Simulation summary

| Compound | System | Functional | Remark | Average length of the bonds undergoing the stretching vibration [Å] |
|---|---|---|---|---|
| Si(111) with a full monolayer of H in on-top sites | band of the Si-H stretch of SiH bonded to three Si (the higher in wavenumber of 2 such; 2 modes per cell) at the reacting site after the step Si-H* + Hf(NEtMe)4 → Si-Hf(NEtMe)3* + HNEtMe, lateral cell size 1.2 nm² | DFT (PBEsol) | the product may have lower forms | 1.508 |
| α-cristobalite SiO$_{2}$(101) with a single-silanol density of 4.9 nm⁻² | band of the antisymmetric Ru-C stretch of CH bonded to two C and Ru (mixed with the skeletal bend at CH bonded to two C and Ru; one mode per cell) at the reacting site after the step O-H* + Ru(EtCp)(dmpd) → O-Ru(EtCp)* + Hdmpd (dmpd = 2,4-dimethylpentadienyl), lateral cell size 1.6 nm² | DFT (PBEsol) | the product may have lower forms | 2.084 |